Computed values

CmPdCuSi2 [I-4m2] by r²SCAN → mean atomic basin volume of curium from Bader analysis 19.2 Å³, avg. Bader vol. (Pd) 18.7 Å³, avg. Bader vol. (Cu) 13.5 Å³, avg. Bader vol. (Si) 16.0 Å³
BaSrYNbO6 [P-1] by r²SCAN → formation energy from the elements -3.38 eV per atom
ScPd4Al3 [R-3m] by r²SCAN → ε″ (interband, 0.5 eV) 51, ε″ (interband, 0.75 eV) 22, ε″ (interband, 1 eV) 16, ε″ (interband, 1.25 eV) 13, ε″ (interband, 1.5 eV) 12, ε″ (interband, 2 eV) 13
Ca10Pt7Ge3 [P63/mcm] by r²SCAN → real part of the dielectric function at 633 nm -6.4, ε2 at 633 nm 16
orthorhombic CaInGaO4 [Cmcm] by r²SCAN → NN Ga–O separation 1.83 Å, NN In–O separation 2.04 Å, NN Ca–O separation 2.33 Å
tetragonal C16H40Br6Mg4O5 [I-4] by r2SCAN+rVV10 → E above hull 104 meV/atom, atomization energy per atom 4.02 eV per atom, ρ 1.89 g/cc
rhombohedral Na3Tl3VI8 [R-3m] by r2SCAN+U+rVV10 → maximum spin moment within an atomic sphere 2.73 μ_B
PdPt3Cu2 [P-3m1] by r²SCAN → ρλ along the worst axis 16.7 ×10⁻¹⁶ Ω m², current spin polarisation P 0.0 %
orthorhombic Cr2RhWO8 [Cmmm] by r2SCAN+U → electron effective mass along a 1.4 mₑ, me* along c 6.5 mₑ, effective electron mass in the b direction 27 mₑ
Sr2Au4In3 [Cmce] by r²SCAN → PDOS(EF) of strontium 4d orbitals per eV per atom of Sr 0.37, PDOS(EF) of gold 5d orbitals per eV per atom of Au 0.060, PDOS(EF) of indium 5s orbitals per eV per atom of In 0.063, PDOS(EF) of indium 5p orbitals per eV per atom of In 0.47
orthorhombic BaRh2In3 [Cmcm] by r²SCAN → formation energy from the elements -0.56 eV per atom
tetragonal V3Fe [P4/mmm] by r²SCAN → real part of the dielectric function at 633 nm -3.8, ε2 at 633 nm 31